formula & symmetry & case & theory & remark & result & observed \\
\hline
ordered Cd$_{0.75}$Zn$_{0.25}$S$_{0.25}$Te$_{0.75}$ & R3m, #160 & +1.5% biaxial strain parallel to (11-20) & DFT-r2SCAN & without LO-TO splitting & highest Γ-point phonon frequency 261 1/cm & - \\
NbRhIr$_2$ & P4/mmm, #123 & lattice fixed to that of NbRhCo$_2$ & DFT-r2SCAN & - & ρλ perpendicular to the c-axis 9.528 10⁻¹⁶ Ω m²; ρλ figure of merit for c-axis transport 10.14 10⁻¹⁶ Ω m² & - \\
Hf2Ir & P4/mmm & - & DFT-PBEsol & - & min. optical phonon freq. at Γ (imag. as negative) 64.59 1/cm; e-ph resistivity at 300 K (I ∥ ab) 43.47 μΩ cm; phonon contribution to the c-axis resistivity at 300 K 83.24 μΩ cm; dimensionless electron–phonon coupling λ$_{el}$-ph 0.853; electron MFP at 300 K 2.667 nm & - \\
V$_7$Pt & I4/mmm, #139 & - & MACE-MPA-0 (machine-learned potential) & without LO-TO splitting & highest Γ-point phonon frequency 272 1/cm & - \\
InAlBSb$_3$ & Cm, #8 & - & BLYP & - & electronic density of states near the Fermi level (within about 0.4 eV) 0.101 states/eV per atom & - \\
Be$_4$Mg$_3$Se$_2$Te$_5$ & R3m, #160 & - & DFT-HSE06 & - & ΔE$_f$ -0.7 eV/atom & - \\
TaAs2 & P4/nmm & - & DFT-PBEsol & - & electronic density of states near the Fermi level (within about 0.2 eV) 0.351 states/eV per atom; free-carrier plasma energy averaged over all directions 4.819 eV; basal-plane Drude plasma energy ħω_p 5.516 eV; c-axis unscreened plasma energy 2.967 eV; ⟨ρλ⟩ (orientational average) 14.71 10⁻¹⁶ Ω m²; ρλ perpendicular to the c-axis 11.77 10⁻¹⁶ Ω m² & - \\
ordered PbGe$_{0.5}$Si$_{0.5}$Te$_4$ & C2/m, #12 & - & MACE-MPA-0 (machine-learned potential) & without LO-TO splitting & highest Γ-point phonon frequency 182 1/cm & - \\
Ca$_3$Zn$_2$Ga & P4/mmm, #123 & -1% biaxial strain parallel to (100) & HISS & - & electronic density of states near the Fermi level (within about 0.2 eV) 0.470 states/eV per atom & - \\
Mg₃SSeTe & Imm2 & - & WC & - & mean atomic volume 28 Å^3/atom & - \\
ZnTlAlSeTe$_3$ & P1, #1 & - & DFT-HSE06 & - & mass density 5.741 g/cm^3; mean distance to the closest neighbouring atom 2.566 Å; cell length a 5.957 Å; lattice parameter b 5.964 Å; cell length c 7.427 Å; mean bond length between the Tl site and its 4 nearest neighbours 2.820 Å & - \\
ordered Cd$_{0.4}$Zn$_{0.6}$Se$_{0.6}$Te$_{0.4}$ & R3m, #160 & - & DFT-HSE06 & - & calculated band gap E$_g$ 0.9 eV & - \\
SrInGaSe$_4$ & I222, #23 & - & DFT-PBEsol & - & harmonic mean of the directional hole effective masses 0.713 m₀; G$_{VRH}$ 18.98 GPa; E$_{VRH}$ 47.53 GPa; highest Γ-point phonon frequency of the simulation cell 260.0 1/cm; E$_{mix}$ (ref. SrIn$_2$Se$_4$ and SrGa$_2$Se$_4$, both I422) 2.724 meV/atom; ν$_{VRH}$ 0.252 & - \\
Y6P3TeS2 & C2/m & +2.25% shear strain between [100] and [010] & DFT-r2SCAN & - & electronic density of states near the Fermi level (within about 0.4 eV) 0.328 states/eV per atom; E$_{strain}$ 2.185 meV/atom; shear component of the stress tensor 1.326 GPa & - \\
BaTaN$_2$ & R-3m, #166 & - & PET-OMat-S (machine-learned potential) & - & G$_{VRH}$ 102.8 GPa; E$_{VRH}$ 254.1 GPa; C11 312.3 GPa; C12 92.31 GPa; C13 87.31 GPa; C33 288.4 GPa & - \\
CsMgBiBr6 & P312 & - & DFT-r2SCAN & - & mean atomic volume 41 Å^3/atom & - \\
ordered CaAs$_{0.25}$P$_{2.75}$ & P1, #1 & - & DFT-PBEsol & - & mean atomic volume 21 Å^3/atom & - \\
ordered Ba$_2$Se$_{0.5}$S$_{2.5}$ & Cm, #8 & - & HSE06+BSE & - & binding energy E$_b$ of the lowest-energy direct exciton 0.576 eV; energy of the first bright exciton 2.234 eV & - \\
CdPb$_3$Te$_4$ & Pmm2, #25 & - & SCAN & doubtful: the gap is so narrow that the bands may be inverted & harmonic mean of the directional hole effective masses 0.107 m₀ & - \\
Zr$_4$AgCu & P4/mmm, #123 & - & DFT-r2SCAN & - & calculated band gap E$_g$ 0.0 eV & - \\
CaGa$_2$S$_4$ & Cccm, #66 & - & LMBJ & - & calculated band gap E$_g$ 3.9 eV & CaGa2S4 (orthorhombic, Fddd): band gap = 4.2 eV \\
CuSn$_3$O$_4$ & Amm2, #38 & lattice fixed to that of CdSn$_3$O$_4$ & PBEsol+DMFT & - & largest paramagnetic-state d-shell local moment at long times 0.833 μ_B; highest instantaneous on-site magnetic moment of the d electrons 0.937 μ_B & - \\
TiAgF6 & P-1 & +1% biaxial strain in the (001) plane & DFT-PBEsol & without LO-TO splitting & highest Γ-point phonon frequency 619 1/cm & - \\
ordered Y$_2$S$_{2.5}$Te$_{0.5}$ & C2/m, #12 & - & DFT-HSE06 & - & calculated band gap E$_g$ 1.1 eV & - \\